DFT results

Pb4Sn2S3Se3 (C2/m)
functional: MACE-MPA-0 (machine-learned potential)
Hill-averaged shear modulus GH: 21.62 GPa
VRH Young's modulus: 56.30 GPa
Poisson's ratio (Voigt–Reuss–Hill average): 0.302
aggregate compressional wave velocity VP: 3.319 km s⁻¹
isotropic aggregate VS: 1.767 km s⁻¹
θD from elastic constants: 193.6 K

ZnGeP2 (P-4m2)
functional: HISS+SOC
computed lowest direct band-gap energy E_dir: 1.453 eV
measured: ZnGeP2 (chalcopyrite, I-42d): smallest direct gap = 2.37 eV (300 K, A transition, pseudodirect material)

L12 Pt₃Ni, under +6.75% shear between [110] and [001]
functional: hybrid DFT (HSE06)
computed electronic band gap: 0.00 eV

Ag2 Cs1 F6 Rh1 (R-3, #148)
functional: DFT (r2SCAN)
crystal density: 5.319 g/cm³
average nearest-neighbor distance ⟨dNN⟩: 2.156 Å
lattice constant a: 6.394 Å
unit cell dimension c: 14.96 Å
average Cs-site bond length (6 nearest neighbors): 2.958 Å

Cs2VI3F (Immm)
functional: DFT (r2SCAN)
maximum local spin moment: 2.459 μ_B

Ge1 Si1 Sr1 Zn2 (Fmm2, #42)
functional: DFT (PBEsol)
cell volume per atom: 19.1 A^3/atom

TiS3 (Cmcm), -0.75% biaxial strain in the (010) plane
functional: HSEsol
computed lowest direct band-gap energy E_dir: 0.908 eV
measured: unstrained TiS3 (P21/m): band gap = 1.3 eV

C1 Ga1 Ti2 (R3m, #160)
functional: DFT (r2SCAN)
cell volume per atom: 13.6 A^3/atom